| Formula | Symmetry | System | Functional | Result |
|---|---|---|---|---|
| GeTe2 | I-42d | (213) surface | r2SCAN meta-GGA | surface energy 0.31 J/m2 |
| Sc₄Rh₇Ge₆ | Im-3m | - | r2SCAN meta-GGA | resistivity at 300 K 42.6 μΩ cm |